First-principles data

With GW (G0W0@HSE06), we obtain for RbLiCuAs (P2_1/m) a calculated minimum direct band gap of 1.667 eV.
Calculations on InPd6Te (P4/mmm) (-1% [110] uniaxial strain) with r2SCAN yield a unit cell dimension a of 4.001 Å, a lattice parameter c of 8.125 Å, a ρ of 11.25 g/cm³, a mean nearest-neighbour (NN) spacing of 2.812 Å, a shortest Pd–X distance (X in the first shell) of 2.812 Å and a distance from Pd to its farthest first-shell neighbor of 2.866 Å.
Calculations on K3Ag2AuAs2 (P1) with r2SCAN yield a hole effective mass (harmonic mean over directions) of 0.502 m_e and a ΔE vs. C2/m order of 1.588 meV per atom.
Calculations on Rh2Pt2Cu3 (C2/m) with r2SCAN yield a density of electronic states g(E) within roughly 0.2 eV on either side of the Fermi level of 0.992 states/eV per atom.